When Tl₅TeI₃ in #1 is calculated with r2SCAN+rVV10, the enthalpy of formation is -0.53 eV per atom.
When interstitial H in CsErS₂ in #166 is calculated with the study of a defect (r2SCAN+rVV10, against HSE06's band edges), the H⁺ interstitial formation energy at the valence band edge is 0.07 eV and the defect formation energy at mid-gap under the most favorable growth conditions is 1.57 eV.
When BiRhTe in Pc is calculated with r2SCAN+rVV10, the V/N is 24.2 Å³ per atom.
When Ga₂AsP with a thickness of 1.5 µm and a doping concentration of 1 × 10¹⁵ cm⁻³ is calculated with band-to-band tunnelling in the simulated diode, from HSE06-matched PBE bands (remark: an upper limit), the log10 tunnel current at BV is -20 A/cm².
We ran r2SCAN+rVV10 on the (110) face of Ba₃NPo in #221 and found that its workfunction is 2.49 eV.
We ran r2SCAN+D4 on the (112̄2) face of boron nitride (BN) in #187 and found that its surface energy γ is 3.79 J/m2.
We ran r2SCAN+rVV10 on the (001) face of LuRu₂Si₂ in #139 and found that its surface energy γ is 1.91 J/m2.
When Ba₂ErSbO₆ in #225 is calculated with HSE06 (remark: 4f levels left out), the computed smallest direct gap is 5.81 eV.